First-principles data

## Zn6SSe2Te3 [P3m1]
PBEsol results
bulk modulus K: 57 GPa